Computed values

[vdW-DF-cx] SnPbS₂ in Pmn2₁: magnetization M = 0.00 Bohr magnetons per atom
[r2SCAN] Re₂BaP₂ in I4/mmm: magnetization M = 0.00 Bohr magnetons per atom
[r2SCAN] GaCuPtPd in P4/nmm: magnetization M = 0.00 Bohr magnetons per atom
[r2SCAN] Rh₅Zr₃ in Cmcm: magnetization M = 0.00 Bohr magnetons per atom
[r2SCAN] MoSi in P2₁3: magnetization M = 0.00 Bohr magnetons per atom
[r2SCAN] SrCu2GeSe4 in Ama2: magnetization M = 0.00 Bohr magnetons per atom
[r2SCAN] GaTi₂N MAX phase: magnetization M = 0.00 Bohr magnetons per atom
[r2SCAN] IrLiSi₄ in I4/mcm: magnetization M = 0.00 Bohr magnetons per atom
[HSE06] InCuSi₂As₄ in I4̄: magnetization M = 0.00 Bohr magnetons per atom
[r2SCAN] Tc₂ZrPa in Fm3̄m: magnetization M = 0.00 Bohr magnetons per atom
[r2SCAN+rVV10] lead tetrachloride (PbCl₄) in C2/c: magnetization M = 0.00 Bohr magnetons per atom
[r2SCAN+rVV10] Sn5C6Te3 in P3m1: magnetization M = 0.00 Bohr magnetons per atom
[r2SCAN+rVV10] Ca2GaAlSi2 in Imm2: magnetization M = 0.00 Bohr magnetons per atom
[HSE06] Sn₂PbBaO₆ in Imm2: magnetization M = 0.00 Bohr magnetons per atom
[PBEsol] PbCa₂Cl₆ in P3̄1m: magnetization M = 0.00 Bohr magnetons per atom
[r2SCAN] Pd₂NaSb in Fm3̄m: magnetization M = 0.00 Bohr magnetons per atom
[r2SCAN+rVV10] GeP2 in Pmc21: magnetization M = 0.00 Bohr magnetons per atom
[r2SCAN+D4] AsTeI in P3m1: magnetization M = 0.00 Bohr magnetons per atom
[r2SCAN+rVV10] tetragonal sodium thioantimonate: magnetization M = 0.00 Bohr magnetons per atom
[r2SCAN] GaGe2Sb in R3m: magnetization M = 0.00 Bohr magnetons per atom
[r2SCAN] Sb12B2O21 in P1: magnetization M = 0.00 Bohr magnetons per atom
[r2SCAN] Bi₃Zr₅As in P6₃/mcm: magnetization M = 0.00 Bohr magnetons per atom
[r2SCAN+rVV10] Ag2AlBSe4 in I-4: magnetization M = 0.00 Bohr magnetons per atom
[PBEsol] lithium metaborate (LiBO₂) in Pna2₁: magnetization M = 0.00 Bohr magnetons per atom